DFT results

Ni(CH₂CHCH₂)₂* dissociation to Ni(CH₂CHCH₂)(CH₂CHCH)* and H* on the Al/Ni-terminated NiAl(110) surface at a preadsorbed CH₃CH(CH₂)CH₃ coverage of 2.1 nm⁻², A = 0.94 nm² by optB88-vdW//rev-vdW-DF2 (remark: the same calculation in rev-vdW-DF2 missed its lab check on clean surfaces' barriers) -> reaction barrier measured from the adsorbed reactant 0.38 eV, TS energy vs. gas-phase reactant -0.47 eV, E_TS(covered) − E_TS(clean), both relative to the gas phase -0.25 eV
RuCl₃–Cl bond-breaking step RuCl₄* → RuCl₃* + Cl* on Al-terminated RuAl(100) with 4.7 C₂H₅ nm⁻² preadsorbed, A = 1.07 nm² by optB88-vdW//rev-vdW-DF2 (remark: the same calculation in rev-vdW-DF2 missed its lab check on clean surfaces' barriers; the layer rearranges into a higher form than its reference, and a lower one may exist; the barrier may be too high, as the path starts above the reactants' lowest state) -> reaction barrier measured from the adsorbed reactant 0.48 eV
reaction Ir(EtCp)(chd)* → Ir(chd)* + (EtCp)* on Ir(111) precovered with 5.0 O per nm², 1.61 nm² cell, chd: 1,3-cyclohexadiene by rev-vdW-DF2 (remark: this method missed its lab check on clean surfaces' barriers; an adsorbed state may be short-lived; DFT didn't follow the whole path) -> reaction barrier measured from the adsorbed reactant 0.92 eV
reaction SiCl4* → SiCl3* + Cl* on Si-terminated PtSi(011) (axes b < a < c) precovered with 5.7 Cl per nm², A = 1.58 nm² by optB88-vdW//rev-vdW-DF2 (remark: the same calculation in rev-vdW-DF2 missed its lab check on clean surfaces' barriers; the surface itself rearranges; the barrier may be too high, as the path starts above the reactants' lowest state; the saddle has no imaginary mode on a rigid slab; the layer rearranges into a higher form than its reference, and a lower one may exist) -> reaction barrier measured from the adsorbed reactant 2.11 eV
the reaction C2* → 2 C* on Si-terminated Mo5Si3(110) by RPBE//rev-vdW-DF2 -> reaction barrier measured from the adsorbed reactant 1.79 eV
bond scission in SiHCl₃* giving SiCl₃* + H* on Si-terminated tetragonal MoSi₂(112) after adsorption of an additional 16.9 Si atoms nm⁻², A = 1.24 nm² by optB88-vdW//rev-vdW-DF2 (remark: the same calculation in rev-vdW-DF2 missed its lab check on clean surfaces' barriers; the surface itself rearranges; the layer rearranges into a lower form than its reference; the layer has a lower arrangement that the search missed; counts from the reactant's rearranged layer) -> reaction barrier measured from the adsorbed reactant 0.36 eV
decomposition of adsorbed HI to H and I adatoms on Si-terminated tetragonal-phase WSi₂(112) already carrying 14.5 O adatoms per square nanometer, A = 1.24 nm² by r2SCAN+rVV10//rev-vdW-DF2 (remark: the same calculation in rev-vdW-DF2 missed its lab check on clean surfaces' barriers; the surface itself rearranges; the layer has a lower arrangement that the search missed; the barrier may be too high, as the path starts above the reactants' lowest state; the layer rearranges into a higher form than its reference, and a lower one may exist; may include a further rebuilding of the surface) -> reaction barrier measured from the adsorbed reactant 2.09 eV
SiI₃CH₃* → CH₃* + SiI₃* on the Si-terminated ZrSi₂(021) surface (c < a < b) by RPBE//rev-vdW-DF2 (remark: the path may rise further; only an estimate, as no saddle converged; further bonds break past the saddle; the reactant is unbound in this method, so this means little) -> reaction barrier measured from the adsorbed reactant 0.12 eV
reaction Cu(hfac)(cod)* → Cu(hfac)* + cod* on Al-terminated θ-CuAl2(001) precovered with 13.7 H per nm², 1.83 nm² cell, cod: 1,5-cyclooctadiene, hfac: hexafluoroacetylacetonate by optB88-vdW//rev-vdW-DF2 (remark: the same calculation in rev-vdW-DF2 missed its lab check on clean surfaces' barriers; the surface itself rearranges; the layer rearranges into a higher form than its reference, and a lower one may exist; an adsorbed state may be short-lived; it may split as it lands; the barrier may be too high, as the path starts above the reactants' lowest state; may include a further rebuilding of the surface; the path may rise further; only an estimate, as no saddle converged; further bonds break past the saddle) -> reaction barrier measured from the adsorbed reactant 1.14 eV
the reaction Ni(acac)2* → Ni(CH3C(O)CHC(CH2)O)(acac)* + H* on Ni/Si-terminated NiSi(111) precovered with 2.6 H per nm², 1.54 nm² cell, acac: acetylacetonate by rev-vdW-DF2 (remark: this method missed its lab check on clean surfaces' barriers) -> reaction barrier measured from the adsorbed reactant 1.27 eV
the reaction Rh(CH2CHCHCH2)(Cp)* → Rh(CH2CHCCH2)(Cp)* + H* on Rh(211) precovered with 7.9 NH per nm², 1.78 nm² cell by RPBE//rev-vdW-DF2 (remark: the reactant is unbound in this method, so this means little) -> reaction barrier measured from the adsorbed reactant 2.39 eV
SiH₂I(a) → SiH₂(a) + I(a) on CoSi₂(110)-Co/Si by rev-vdW-DF2 (remark: this method missed its lab check) -> reaction barrier measured from the adsorbed reactant 0.04 eV